DFT results

Crystal; System; Theory; Remark; Ea relative to separately adsorbed reactants [eV]
CHCO* + O* → CCO* + OH* on Cu(111); -; optB88-vdW//rev-vdW-DF2; the same calculation in rev-vdW-DF2 missed its lab check; 0.56
reaction Rh(acac)* + H* → Rh* + Hacac* on Si-terminated MnP-type RhSi(011) (axes b < a < c); Hacac: acetylacetone (enol), acac: acetylacetonate; optB88-vdW//rev-vdW-DF2; "the same calculation in rev-vdW-DF2 missed its lab check; the saddle is only one stage's, and another may be higher; the barrier may be far too high, as the path may not begin at the reactant's lowest pose; DFT didn't follow the whole path"; 1.90
acac(ads) + CH3OH(ads) → Hacac(ads) + CH3O(ads) on Ni(111); Hacac: acetylacetone (enol), acac: acetylacetonate; optB88-vdW//rev-vdW-DF2; the same calculation in rev-vdW-DF2 missed its lab check; 0.17
surface reaction MoCl4* + SiI3* ⟶ MoCl3* + SiClI3* on the Si-terminated tetragonal MoSi2(112) slab; -; rev-vdW-DF2; "this method missed its lab check; the surface itself rearranges; further bonds break past the saddle"; 0.39
the reaction Al(CH3)* + H* → Al* + CH4* on Al/Sc-terminated Al3Sc(111); -; optB88-vdW//rev-vdW-DF2; the same calculation in rev-vdW-DF2 missed its lab check; 2.15
elementary step NH3* + F* → NH2* + HF* on Al/Ni-terminated NiAl(110); -; rev-vdW-DF2; this method missed its lab check; 1.33
the reaction CH3OH* + Br* → CH3O* + HBr* on Mo(110); -; optB88-vdW//rev-vdW-DF2; the same calculation in rev-vdW-DF2 missed its lab check; 1.29
CHCHCCHO* + O* → CHCHCCO* + OH* on Ir(111); -; r2SCAN+rVV10//rev-vdW-DF2; the same calculation in rev-vdW-DF2 missed its lab check; 2.06
reaction Rh(cod)* + O* → Rh(cyclo[CH2CH2CHCHCH2CHCHCH])* + OH* on Rh(211); cod: 1,5-cyclooctadiene; r2SCAN+rVV10//rev-vdW-DF2; "the same calculation in rev-vdW-DF2 missed its lab check; the slab's lower magnetic state isn't used"; 1.18
Ru(C2H5)Cl(CO)3* + H* -> RuCl(CO)3* + C2H6* step on the Al-terminated RuAl(100) slab; -; r2SCAN+rVV10//rev-vdW-DF2; "the same calculation in rev-vdW-DF2 missed its lab check; a much lower path may exist"; 1.64
CH3OH* + Cl* → CH3O* + HCl* on Co(0001); -; rev-vdW-DF2; this method missed its lab check; 1.23
the reaction NbF5* + SiCl3* → NbF4* + SiCl3F* on Si-terminated NbSi2(10-12); -; r2SCAN+rVV10//rev-vdW-DF2; "the same calculation in rev-vdW-DF2 missed its lab check; further bonds break past the saddle"; 0.61
CH3C(C)CHC* + O* → CH2C(C)CHC* + OH* on Ru(0001); -; r2SCAN+rVV10//rev-vdW-DF2; the same calculation in rev-vdW-DF2 missed its lab check; 1.53
step NH3* + Cl* → NH2* + HCl* on the Al-terminated (001) facet of the θ phase of CuAl2; -; RPBE//rev-vdW-DF2; a lower minimum lies just before the saddle; 1.65
conversion of SiF* + H* to HF* + Si* over IrSi(011) with Si termination (b the shortest axis, c the longest); -; optB88-vdW//rev-vdW-DF2; the same calculation in rev-vdW-DF2 missed its lab check; 1.72
the reaction TiF4* + SiCl3* → TiF3* + SiCl3F* on Si-terminated C54-TiSi2(111); -; RPBE//rev-vdW-DF2; "a lower path, on which other bonds change too, may exist; further bonds break past the saddle"; 2.23
reaction Ni(iPr-amd)* + H* → Ni* + HiPr-amd* on Si-terminated NiSi2(111); HiPr-amd: N,N'-diisopropylacetamidine, iPr-amd: N,N'-diisopropylacetamidinate; RPBE//rev-vdW-DF2; a much lower path may exist; 1.74
Al(CH3)2Cl* + TaF5* → Al(CH3)2ClF* + TaF4* step on the (110) surface of Al3Ta with Al termination; -; optB88-vdW//rev-vdW-DF2; "the same calculation in rev-vdW-DF2 missed its lab check; further bonds break past the saddle"; 0.27
conversion of adsorbed Al(CH3)3Cl and adsorbed Rh(CO)2 into adsorbed Al(CH3)2Cl and adsorbed Rh(CH3)(CO)2 on Al/Rh-terminated RhAl(110); -; rev-vdW-DF2; "this method missed its lab check; a pose with a barely broken bond is lower"; 0.71
elementary step H2O* + Cl* → HCl* + OH* on Ni/Si-terminated NiSi(111); -; optB88-vdW//rev-vdW-DF2; "the same calculation in rev-vdW-DF2 missed its lab check; the top lies below the separated reactants or products"; 0.40
the reaction SiN(CH3)2* + H* → HN(CH3)2* + Si* on Ru/Si-terminated CsCl-type RuSi(110); -; optB88-vdW//rev-vdW-DF2; "the same calculation in rev-vdW-DF2 missed its lab check; the saddle is only one stage's, and another may be higher; DFT didn't follow the whole path"; 1.75
reaction Ta(N(CH3)2)2(NH)* + H* → Ta(N(CH3)2)(NH)* + HN(CH3)2* on N-terminated ε-TaN(10-11); -; r2SCAN+rVV10//rev-vdW-DF2; "the same calculation in rev-vdW-DF2 missed its lab check; the saddle is only one stage's, and another may be higher; DFT didn't follow the whole path"; 2.60
Si2H6* + Cl* -> SiH3SiH2* + HCl* step on the Si-terminated Mo3Si(110) slab; -; rev-vdW-DF2; "this method missed its lab check; an adsorbate has partly split"; 0.47
*Ti(N(CH3)2)2Cl2 + *AlCl3 → *Ti(N(CH3)2)2Cl + *AlCl4 on γ-TiAl(110) (Al-terminated); -; RPBE//rev-vdW-DF2; further bonds break past the saddle; 1.22